r²SCAN+rVV10 run on bis(bis(trimethylsilyl)amido)germanium adsorbed on α-cristobalite SiO2(101) with 4.9 single silanols per nm², coverage 0.61 per nm², intact finished: minimum nonbonded Ge(ads)···H(surf) distance = 2.63 angstrom, largest change in Ge-N bond length on adsorption = -0.012 angstrom, largest change in Si-C bond length on adsorption = 0.012 angstrom